Relaxed structures from a DFT study of interstitial H at the Al core of the 90° Shockley partial in AlAs (F-43m)

They can include metastable forms and reference structures, such as a clean host or a free molecule. Learned potentials proposed many of the starting structures, and made any amorphous part.

The defect in the dipole's cell (Al288As288H, charge +1), relaxed in r2SCAN:
577
Lattice="19.6482 -19.728 0.0167 22.0094 19.728 -0.0284 0 0 16.0645" pbc="T T T"
Al 18.005 -12.731 0.009
As 10.99 -10.263 0.022
As 17.978 -10.268 0.007
Al 20.301 -9.449 0.005
As 20.341 -6.987 0.006
As 27.229 -7.004 0.004
Al 22.661 -6.16 0.003
Al 29.538 -6.219 0.024
Al 8.609 -6.13 0.013
As 29.604 -3.751 0.019
As 8.517 -3.67 0.009
As 22.795 -3.696 0.001
Al 3.804 -2.872 0.002
Al 18.218 -2.87 0.001
As 3.411 -0.425 0.045
As 18.59 -0.427 -0.005
Al 1.079 0.418 0.003
Al 7.933 0.42 -0.003
As 35.472 2.833 0.009
As 21.202 2.876 -0.004
Al 23.53 3.715 -0.006
Al 37.796 3.711 -0.016
Al 16.697 3.757 -0.001
As 30.653 6.119 0.038
As 16.757 6.198 0.008
As 23.638 6.173 0
Al 19.054 7.001 0.002
Al 25.967 6.988 0.005
Al 32.989 6.975 0.004
As 12.156 9.422 -0.009
As 19.067 9.452 0.007
As 26.001 9.452 0
Al 14.458 10.216 0.029
Al 21.367 10.281 -0.003
Al 28.327 10.277 0.011
As 21.32 12.74 -0.008
As 28.298 12.744 -0.008
Al 16.719 13.48 -0.002
Al 23.627 13.563 -0.013
Al 18.88 16.828 -0.024
Al 30.637 3.636 0.1
As 14.429 12.662 0.075
Al 31.92 -3.022 0.231
Al 13.991 0.613 0.253
As 32.476 -0.612 0.744
Al 11.661 0.617 1.354
As 34.777 -0.619 1.749
As 12.261 -3.57 1.859
As 28.853 -0.475 1.943
Al 24.379 0.429 1.935
As 10.982 2.937 1.908
Al 6.478 3.76 1.944
As 16.973 -16.843 2.011
Al 19.285 -16.012 2.015
As 19.171 -13.556 2.014
As 26.063 -13.525 1.992
Al 14.478 -12.759 2.019
Al 21.481 -12.733 2.012
As 14.476 -10.276 2.013
As 21.45 -10.276 2.011
As 28.337 -10.28 1.999
Al 30.652 -9.526 2.01
Al 9.829 -9.4 2.034
Al 16.813 -9.447 2.017
Al 23.756 -9.447 2.011
As 30.642 -7.093 2.017
As 16.858 -6.978 2.021
As 23.789 -6.991 2.01
As 9.842 -6.905 2.02
Al 19.196 -6.16 2.015
Al 26.098 -6.186 2.008
Al 12.193 -6.06 1.954
As 5.019 -3.68 2.023
As 19.335 -3.697 2.02
As 26.198 -3.723 2.002
Al 35.148 -3.051 2.018
Al 21.675 -2.86 2.005
Al 28.503 -2.934 2.018
Al 7.347 -2.83 2.05
Al 14.713 -2.823 1.985
As 22.029 -0.41 1.988
Al 4.582 0.424 2.024
Al 17.561 0.41 2.034
Al 39.314 0.433 1.967
As 4.219 2.873 1.995
As 17.775 2.87 2.008
As 24.699 2.878 1.993
Al 34.197 3.589 2.02
Al 20.078 3.706 2.009
Al 27.064 3.683 2.003
Al 13.251 3.801 1.968
As 34.149 6.085 2.002
As 13.3 6.233 2.006
As 20.181 6.164 2.01
As 27.144 6.152 2.009
Al 8.713 7.01 1.955
Al 15.61 6.989 2.016
Al 22.49 6.999 2.009
Al 29.488 6.963 2.05
As 15.613 9.431 2.033
As 29.516 9.45 2.02
As 22.522 9.46 2.007
Al 17.909 10.251 2.016
Al 24.838 10.286 2.007
As 17.866 12.705 2.016
As 24.806 12.75 1.999
Al 20.155 13.545 2.001
Al 27.126 13.582 2.002
As 20.033 16.005 1.986
Al 22.319 16.847 1.98
As 21.983 19.303 1.981
Al 32.933 -6.311 2.124
As 6.962 -0.375 2.098
As 15.286 -0.428 2.058
As 31.766 2.784 2.155
As 32.889 -3.874 2.267
Al 31.081 0.413 2.479
As 11.826 -0.398 3.686
Al 11.207 -2.776 3.934
As 38.111 -0.425 3.917
Al 27.706 0.417 3.899
Al 35.733 0.418 3.886
Al 9.891 3.789 3.921
As 20.437 -16.851 4.021
Al 22.733 -16.018 4.023
As 15.676 -13.564 4.022
As 22.625 -13.565 4.02
Al 18.003 -12.738 4.021
Al 24.921 -12.737 4.013
As 10.992 -10.273 4.034
As 17.98 -10.276 4.02
As 24.883 -10.288 4.016
Al 20.301 -9.454 4.019
Al 27.187 -9.495 4.01
Al 13.317 -9.402 4.014
As 27.185 -7.056 4.016
As 20.345 -6.994 4.018
As 13.34 -6.91 3.993
Al 29.5 -6.342 4.025
Al 22.66 -6.162 4.016
Al 15.702 -6.125 4.027
Al 8.683 -6.019 4.032
As 29.491 -3.922 4.009
As 36.281 -3.776 4.048
As 15.808 -3.657 4.037
As 22.79 -3.703 4.011
As 8.714 -3.493 4.032
Al 3.785 -2.879 4.021
Al 18.194 -2.853 4.025
Al 25.107 -2.879 4.006
As 3.436 -0.423 4.014
As 25.406 -0.423 3.977
Al 1.111 0.423 3.996
Al 14.134 0.392 4.035
Al 20.929 0.423 4.029
As 28.216 2.841 4.033
As 14.333 2.864 3.964
As 21.216 2.876 4.014
As 35.45 2.86 4.008
As 7.571 3.052 4.002
Al 16.635 3.69 4.008
Al 23.544 3.711 4.005
Al 37.792 3.703 3.985
As 16.725 6.147 4.022
As 9.856 6.226 3.963
As 23.652 6.175 4.011
Al 12.159 7.015 4.007
Al 19.03 6.972 4.017
Al 25.981 7.001 4.014
Al 32.991 6.963 4.018
As 12.148 9.45 4.019
As 19.055 9.429 4.019
As 26.024 9.474 4.012
Al 14.464 10.204 4.048
Al 21.356 10.267 4.015
Al 28.354 10.317 4.02
As 21.313 12.728 4.009
As 28.359 12.807 4.006
Al 16.72 13.495 4.033
Al 23.618 13.555 4.004
As 23.492 16.014 3.991
Al 18.877 16.849 3.984
As 18.587 -0.411 4.082
As 30.649 6.111 4.081
As 14.446 12.64 4.092
Al 7.71 0.653 4.179
Al 30.623 3.629 4.15
Al 31.702 -3.046 4.27
H 9.29 0.46 4.627
As 31.189 -0.627 4.803
Al 10.7 0.614 5.567
As 28.878 -0.62 5.78
As 34.804 -0.482 5.926
Al 39.294 0.422 5.934
As 10.981 2.987 5.946
As 16.954 -16.852 6.023
Al 19.274 -16.022 6.029
As 19.163 -13.564 6.031
As 26.059 -13.512 6.038
Al 14.512 -12.72 6.03
Al 21.475 -12.742 6.031
As 14.492 -10.25 6.018
As 21.442 -10.283 6.029
As 28.339 -10.277 6.019
Al 23.748 -9.457 6.023
Al 30.649 -9.504 6.045
Al 9.83 -9.405 6.041
Al 16.827 -9.439 6.027
As 16.871 -6.977 6.022
As 23.774 -7.004 6.026
As 9.842 -6.91 6.037
Al 19.206 -6.161 6.025
Al 26.084 -6.216 6.026
Al 12.193 -6.072 6.023
As 26.158 -3.764 6.023
As 5.004 -3.702 6.022
As 19.345 -3.703 6.022
As 12.258 -3.579 6.024
Al 28.467 -3.041 6.006
Al 21.683 -2.865 6.022
Al 35.123 -2.947 6.037
Al 7.323 -2.836 6.021
As 22.045 -0.418 6.029
Al 24.361 0.441 6.005
As 4.212 2.88 6.021
As 17.751 2.867 6.022
As 24.684 2.888 6.02
Al 13.3 3.739 5.984
Al 20.069 3.696 6.018
Al 27.036 3.706 6.019
Al 6.473 3.776 6.047
As 13.293 6.184 6.005
As 20.176 6.157 6.024
As 27.135 6.169 6.029
As 34.196 6.163 6.025
Al 8.715 7.009 5.985
Al 15.601 6.973 6.032
Al 22.488 6.99 6.019
As 22.52 9.452 6.021
As 29.511 9.465 6.035
Al 17.91 10.236 6.028
Al 24.837 10.276 6.019
As 17.875 12.687 6.028
As 24.8 12.739 6.011
Al 20.157 13.551 6.015
Al 27.119 13.566 6.009
As 20.034 16.014 5.996
Al 22.322 16.855 5.997
As 21.998 19.314 5.971
As 30.64 -7.067 6.054
Al 32.942 -6.302 6.111
Al 14.677 -2.797 6.065
As 6.75 -0.418 6.119
Al 4.458 0.42 6.062
Al 17.394 0.42 6.077
Al 34.274 3.699 6.051
Al 29.476 6.985 6.065
As 15.609 9.418 6.054
As 32.907 -3.862 6.198
As 15.004 -0.349 6.191
As 31.944 2.835 6.174
Al 32.593 0.455 6.489
As 10.208 -0.425 7.728
Al 10.85 -2.822 7.941
Al 27.945 0.421 7.916
Al 35.958 0.399 7.886
As 20.43 -16.853 8.038
Al 22.726 -16.018 8.046
As 15.678 -13.555 8.042
As 22.629 -13.559 8.039
Al 18.005 -12.731 8.042
Al 24.916 -12.695 8.036
As 17.978 -10.268 8.04
As 24.896 -10.248 8.033
Al 27.208 -9.457 8.027
Al 13.326 -9.429 8.032
Al 20.301 -9.449 8.038
As 13.37 -6.955 8.011
As 20.342 -6.987 8.039
As 27.229 -7.003 8.035
Al 22.661 -6.16 8.036
Al 8.611 -6.132 8.049
Al 15.721 -6.15 8.033
As 36.275 -3.799 8.025
As 8.518 -3.67 8.048
As 15.857 -3.693 8.03
As 22.796 -3.696 8.034
Al 3.809 -2.868 8.043
Al 18.219 -2.87 8.034
Al 25.118 -2.865 8.025
As 18.591 -0.428 8.03
As 25.564 -0.418 7.954
As 38.261 -0.435 7.973
Al 1.095 0.419 8.04
Al 20.909 0.425 8.016
As 35.472 2.833 8.041
As 7.626 2.901 8.016
As 21.202 2.876 8.029
As 28.246 2.861 8.005
As 14.411 3.015 8.023
Al 23.531 3.715 8.027
Al 37.797 3.711 8.017
Al 9.881 3.786 7.987
Al 16.699 3.759 8.035
As 9.857 6.22 7.988
As 16.758 6.2 8.042
As 23.639 6.173 8.032
Al 12.167 6.987 8.017
Al 19.055 7.003 8.034
Al 25.968 6.989 8.038
Al 32.989 6.974 8.036
As 12.156 9.424 8.024
As 19.068 9.454 8.04
As 26.001 9.454 8.033
Al 21.369 10.282 8.029
Al 28.328 10.278 8.044
As 21.323 12.742 8.024
As 28.299 12.746 8.026
Al 16.719 13.481 8.03
Al 23.63 13.566 8.02
As 23.509 16.026 8.006
Al 18.881 16.828 8.009
As 10.99 -10.264 8.054
Al 29.538 -6.218 8.056
As 29.604 -3.75 8.051
As 3.436 -0.419 8.1
Al 7.923 0.441 8.079
Al 30.636 3.636 8.132
As 30.653 6.118 8.071
Al 14.459 10.216 8.063
As 14.429 12.662 8.108
Al 31.92 -3.021 8.264
Al 13.995 0.616 8.291
As 32.475 -0.612 8.777
Al 11.672 0.611 9.416
As 34.776 -0.618 9.781
As 12.264 -3.58 9.897
As 16.974 -16.842 10.043
Al 19.287 -16.012 10.048
As 19.172 -13.556 10.047
As 26.064 -13.519 10.025
Al 21.482 -12.734 10.046
As 14.476 -10.277 10.047
As 21.451 -10.276 10.043
As 28.337 -10.274 10.031
Al 30.653 -9.524 10.044
Al 16.813 -9.447 10.049
Al 23.757 -9.447 10.045
As 30.643 -7.091 10.049
As 23.789 -6.991 10.042
Al 19.197 -6.16 10.048
Al 26.099 -6.186 10.04
Al 12.194 -6.067 9.987
As 26.198 -3.723 10.034
Al 35.148 -3.05 10.05
Al 21.675 -2.86 10.038
Al 14.711 -2.818 10.02
As 28.853 -0.475 9.975
As 22.029 -0.41 10.021
Al 24.379 0.429 9.968
Al 39.316 0.434 9.997
As 4.223 2.872 10.03
As 10.977 2.932 9.965
As 17.775 2.87 10.042
As 24.7 2.878 10.025
Al 20.078 3.706 10.042
Al 27.064 3.683 10.035
Al 6.48 3.765 10.008
Al 13.244 3.802 10.01
As 34.149 6.085 10.035
As 13.3 6.234 10.042
As 20.182 6.165 10.043
As 27.144 6.152 10.041
Al 8.713 7.016 9.996
Al 22.491 7 10.041
As 22.523 9.462 10.04
Al 17.91 10.252 10.048
Al 24.84 10.289 10.04
As 17.867 12.706 10.049
As 24.81 12.755 10.032
Al 20.156 13.546 10.034
Al 27.13 13.591 10.037
As 20.035 16.006 10.018
Al 22.321 16.849 10.014
As 21.986 19.304 10.011
Al 14.478 -12.759 10.052
Al 9.829 -9.4 10.066
As 16.858 -6.978 10.054
As 9.842 -6.906 10.055
As 5.03 -3.67 10.057
As 19.335 -3.697 10.053
Al 28.503 -2.934 10.05
Al 7.354 -2.795 10.091
As 15.28 -0.423 10.102
Al 4.639 0.428 10.083
Al 17.557 0.411 10.068
Al 34.197 3.589 10.052
Al 15.61 6.989 10.05
Al 29.488 6.963 10.082
As 15.614 9.431 10.066
As 29.516 9.45 10.053
Al 32.933 -6.31 10.157
As 7.024 -0.342 10.201
As 31.766 2.784 10.187
As 32.89 -3.873 10.299
Al 31.081 0.413 10.511
As 11.803 -0.393 11.717
As 38.11 -0.425 11.946
Al 27.706 0.417 11.931
Al 35.733 0.418 11.917
Al 24.924 -12.737 12.049
As 24.884 -10.288 12.049
Al 27.187 -9.494 12.043
Al 13.317 -9.401 12.047
As 27.185 -7.055 12.049
As 13.339 -6.91 12.028
Al 22.66 -6.163 12.048
As 29.492 -3.921 12.041
As 22.79 -3.703 12.044
Al 25.107 -2.879 12.039
Al 11.2 -2.764 11.963
As 3.439 -0.421 12.04
As 25.406 -0.423 12.01
Al 1.117 0.424 12.024
As 14.331 2.864 11.999
As 21.215 2.875 12.046
As 35.45 2.861 12.04
As 7.567 3.013 12.03
Al 16.63 3.688 12.041
Al 23.543 3.711 12.037
Al 37.792 3.703 12.017
Al 9.866 3.79 11.99
As 9.86 6.232 11.995
As 23.652 6.175 12.044
Al 12.158 7.017 12.044
Al 19.029 6.972 12.049
Al 25.98 7.002 12.046
As 26.024 9.474 12.044
Al 21.356 10.268 12.047
As 21.314 12.728 12.041
As 28.36 12.808 12.039
Al 23.619 13.556 12.036
As 23.494 16.015 12.023
Al 18.877 16.849 12.016
As 20.439 -16.851 12.054
Al 22.738 -16.02 12.058
As 15.676 -13.564 12.054
As 22.628 -13.566 12.053
Al 18.003 -12.738 12.053
As 10.992 -10.273 12.066
As 17.98 -10.276 12.052
Al 20.302 -9.454 12.051
As 20.345 -6.994 12.051
Al 29.5 -6.341 12.057
Al 15.7 -6.123 12.059
Al 8.683 -6.01 12.065
As 36.281 -3.775 12.08
As 15.806 -3.656 12.07
As 8.713 -3.491 12.068
Al 3.788 -2.874 12.054
Al 18.191 -2.853 12.057
As 18.585 -0.411 12.115
Al 14.101 0.393 12.076
Al 20.927 0.422 12.061
As 28.216 2.84 12.065
As 16.726 6.146 12.055
As 30.649 6.111 12.114
Al 32.991 6.963 12.05
As 19.055 9.429 12.051
As 12.15 9.452 12.051
Al 14.465 10.206 12.081
Al 28.354 10.319 12.053
As 14.447 12.641 12.124
Al 16.72 13.496 12.065
Al 30.623 3.629 12.182
Al 31.702 -3.046 12.302
Al 8.048 0.615 12.298
As 31.189 -0.626 12.836
Al 10.369 0.605 13.415
As 28.878 -0.62 13.813
Al 28.467 -3.041 14.039
As 34.805 -0.482 13.958
Al 24.361 0.44 14.037
Al 39.292 0.422 13.963
As 10.985 2.936 13.969
Al 13.274 3.728 14.014
Al 20.067 3.695 14.049
As 13.294 6.178 14.036
Al 8.715 7.01 14.013
As 24.799 12.738 14.043
Al 20.156 13.55 14.046
Al 27.118 13.567 14.04
As 20.033 16.014 14.028
Al 22.321 16.854 14.028
As 21.994 19.313 13.995
As 16.954 -16.852 14.055
Al 19.273 -16.023 14.059
As 19.163 -13.564 14.063
As 26.062 -13.522 14.07
Al 14.512 -12.72 14.063
Al 21.476 -12.742 14.061
As 21.443 -10.283 14.062
As 28.338 -10.276 14.052
As 14.491 -10.249 14.052
Al 23.749 -9.458 14.056
Al 30.648 -9.504 14.077
Al 9.829 -9.404 14.073
Al 16.827 -9.439 14.059
As 30.641 -7.066 14.086
As 16.87 -6.977 14.054
As 23.774 -7.005 14.059
As 9.841 -6.91 14.069
Al 32.942 -6.302 14.144
Al 19.205 -6.16 14.058
Al 26.084 -6.216 14.059
Al 12.19 -6.062 14.055
As 26.159 -3.764 14.056
As 5.004 -3.703 14.052
As 19.344 -3.703 14.053
As 12.25 -3.572 14.057
Al 21.682 -2.865 14.054
Al 35.124 -2.947 14.069
Al 7.316 -2.812 14.055
Al 14.667 -2.796 14.096
As 6.74 -0.412 14.117
As 22.044 -0.418 14.06
Al 4.468 0.418 14.083
Al 17.387 0.419 14.107
As 4.214 2.878 14.054
As 17.751 2.865 14.053
As 24.684 2.888 14.052
Al 27.035 3.706 14.051
Al 34.274 3.699 14.083
Al 6.484 3.761 14.057
As 20.175 6.156 14.056
As 27.135 6.169 14.061
As 34.196 6.164 14.057
Al 15.597 6.971 14.064
Al 22.487 6.989 14.051
Al 29.476 6.985 14.097
As 15.61 9.417 14.086
As 22.519 9.451 14.053
As 29.511 9.465 14.067
Al 17.909 10.235 14.06
Al 24.836 10.275 14.051
As 17.875 12.686 14.06
As 32.907 -3.861 14.23
As 14.999 -0.35 14.221
As 31.944 2.835 14.206
Al 32.593 0.455 14.521
As 10.222 -0.402 15.722
Al 27.945 0.421 15.948
Al 35.959 0.399 15.918
As 13.367 -6.95 16.042
Al 10.837 -2.787 15.968
As 25.564 -0.418 15.986
As 38.261 -0.435 16.004
Al 20.908 0.424 16.047
As 7.631 2.886 16.037
As 28.246 2.861 16.037
As 14.411 3.012 16.048
Al 9.886 3.776 15.974
As 9.856 6.214 16.015
Al 12.165 6.984 16.043
As 23.505 16.022 16.038
As 20.427 -16.853 16.07
Al 22.723 -16.018 16.069
As 15.678 -13.555 16.074
As 22.629 -13.559 16.07
Al 24.918 -12.699 16.062
As 24.897 -10.252 16.066
Al 27.208 -9.458 16.059
Al 13.325 -9.425 16.065
Al 15.72 -6.15 16.064
As 36.275 -3.799 16.057
As 15.856 -3.693 16.059
Al 25.118 -2.865 16.057
